First-principles data

Eliashberg theory (on r²SCAN's linear response, with PBEsol's spin-orbit correction) run on monoclinic NiPtSi2 (P21/m) finished: λ⟨ω²⟩ (r2SCAN, with any SOC correction) = 273 meV², logarithmic moment ω_log of the Eliashberg spectral function at the r2SCAN level, after any spin-orbit correction = 19.1 meV
r2SCAN run on tetragonal ZrAl3 finished: λ⟨ω²⟩ (r2SCAN, with any SOC correction) = 161 meV², logarithmic moment ω_log of the Eliashberg spectral function at the r2SCAN level, after any spin-orbit correction = 26.5 meV
r2SCAN run on tetragonal Ni4CuAl3 (P4/mmm) finished: λ⟨ω²⟩ (r2SCAN, with any SOC correction) = 129 meV², logarithmic moment ω_log of the Eliashberg spectral function at the r2SCAN level, after any spin-orbit correction = 17.6 meV, defect-free depairing current density j_dp = 0.00 MA/cm²
r2SCAN run on tetragonal Ba4Nb3O10 (I4/mmm) finished: λ⟨ω²⟩ (r2SCAN, with any SOC correction) = 454 meV², logarithmic moment ω_log of the Eliashberg spectral function at the r2SCAN level, after any spin-orbit correction = 32.9 meV, thermodynamic critical magnetic field at 0 K = 0 mT
r2SCAN run on monoclinic Y8P3S4 (C2/m) finished: λ⟨ω²⟩ (r2SCAN, with any SOC correction) = 153 meV², logarithmic moment ω_log of the Eliashberg spectral function at the r2SCAN level, after any spin-orbit correction = 19.5 meV, defect-free depairing current density j_dp = 0.00 MA/cm²
r2SCAN run on trigonal V2C (P-3m1) finished: λ⟨ω²⟩ (r2SCAN, with any SOC correction) = 252 meV², logarithmically averaged phonon energy ħω_log = 25.8 meV
r2SCAN run on Cu8In (I4/mmm) finished: λ⟨ω²⟩ (r2SCAN, with any SOC correction) = 57 meV², logarithmic moment ω_log of the Eliashberg spectral function at the r2SCAN level, after any spin-orbit correction = 14.6 meV
r2SCAN run on Ni3S2 (R32) finished: λ⟨ω²⟩ (r2SCAN, with any SOC correction) = 154 meV², logarithmic moment ω_log of the Eliashberg spectral function at the r2SCAN level, after any spin-orbit correction = 25.8 meV
r2SCAN run on monoclinic Y4NiS3 (P2/c) finished: λ⟨ω²⟩ (r2SCAN, with any SOC correction) = 82 meV², logarithmic moment ω_log of the Eliashberg spectral function at the r2SCAN level, after any spin-orbit correction = 14.0 meV
r2SCAN run on Ru2VGa (Fm-3m) finished: λ⟨ω²⟩ (r2SCAN, with any SOC correction) = 56 meV², logarithmically averaged phonon energy ħω_log = 22.3 meV
r2SCAN run on orthorhombic Sr2CuGeSi2 (Fmmm) finished: λ⟨ω²⟩ (r2SCAN, with any SOC correction) = 68 meV², logarithmic moment ω_log of the Eliashberg spectral function at the r2SCAN level, after any spin-orbit correction = 19.5 meV
Eliashberg theory (on r²SCAN's linear response, with PBEsol's spin-orbit correction) run on monoclinic Ta2Nb2C3 (C2/m) finished: λ⟨ω²⟩ (r2SCAN, with any SOC correction) = 722 meV², logarithmic moment ω_log of the Eliashberg spectral function at the r2SCAN level, after any spin-orbit correction = 26.5 meV